According to r2SCAN+rVV10, tetragonal CsLiO$_4$W in I-4 has a magnetization M of 0.0 μB/atom.

At the DFT (r2SCAN) level, tetragonal CrLiN$_2$ in I-42d shows a μ$_{0M}$ of 0.27 T and a min(E$_{non}$-FM) − E$_{FM}$ of 74 meV per magnetic atom.

According to r2SCAN+rVV10, MgI2 in Pbcn has a formation enthalpy of -1.2 eV atom⁻¹. In experiments on MgI2 (P-3m1), the formation enthalpy is -87.5 kcal/mol, or -1.26 eV/atom (298 K).

According to DFT-PBE, trigonal Ir$_5$La$_3$Si in P-3m1 has a compression modulus of 160 GPa.

According to DFT (r2SCAN), trigonal HgSnSr in P3m1 has a formation enthalpy of -0.6 eV atom⁻¹.

According to DFT (r2SCAN), orthorhombic B$_2$MgN$_2$O in Cmc2$_1$ has a ρ$_{calc}$ of 3.14 g/cm^3, an E$_{compound}$ − E$_{competing}$ phases of 302 meV per atom and an atomisation energy per atom of 6.03 eV atom⁻¹.

According to r2SCAN+U, monoclinic KNiO$_2$ in C2/m has a calculated bandgap energy of 0.8 eV.

According to vdW-DF-cx, Ca2CdSnS4 in Pmmm has a V/N of 22 Å^3/atom.

According to DFT (r2SCAN), cubic ordered Ba$_{0.25}$Ca$_{0.75}$Se in Pm-3m has a formation enthalpy of -2.2 eV atom⁻¹.

At the r2SCAN+U+rVV10 level, monoclinic Bi$_2$FeMnO$_6$ in Cm shows a magnetization M of 0.1 μB/atom.

At the DFT (r2SCAN) level, orthorhombic Cs$_3$InSn$_4$ in Pmn2$_1$ shows an E$_{compound}$ − E$_{competing}$ phases of 38 meV per atom.

According to DFT (r2SCAN), cubic AsCo$_2$Ti in Fm-3m has a magnetization M of 0.7 μB/atom.

According to an optimally tuned hybrid (PBE-based), monoclinic BaNa$_2$O$_6$Si$_2$ in P2$_1$ has a tuned fraction of short-range exact exchange of 38.5 % and a second central moment of the Wannier function used in the tuning procedure of 0.91 Å².

At the r2SCAN+rVV10 level, tetragonal CI$_2$Lu$_2$ in P-4m2 shows a magnetization M of 0.0 μB/atom.

According to DFT (r2SCAN), orthorhombic Ag$_2$CuF$_4$ in Cmce has a V/N of 14 Å^3/atom.

According to r2SCAN+U, monoclinic VPO$_4$·H$_2$O in C2/c has a V/N of 10 Å^3/atom.